[DFT-LDA] a bilayer of HfSSe (S-Hf-Se from the bottom) on HfSSe (Se-Hf-S from the bottom) in AcB BcA stacking, sites lettered from the bottom, anions in capitals (remark: not checked against measurements): energy relative to AcB CaB stacking = 46.32 meV per unit cell, interlayer spacing between the facing atomic planes = 3.372 Å
[DFT-LDA] a bilayer of ZrSSe (S-Zr-Se from the bottom) on ZrSSe (Se-Zr-S from the bottom) in AcB BcA stacking, sites lettered from the bottom, anions in capitals (remark: not checked against measurements): energy relative to AcB CaB stacking = 44.47 meV per unit cell, interlayer spacing between the facing atomic planes = 3.301 Å
[r2SCAN+rVV10] a bilayer of BiTeBr (Te-Bi-Br from the bottom) on BiTeBr (Br-Bi-Te from the bottom) midway between AcB CaB and AcB AbC stacking, sites lettered from the bottom, anions in capitals (remark: not checked against measurements): energy relative to AcB CaB stacking = 22.35 meV per unit cell, interlayer spacing between the facing atomic planes = 3.439 Å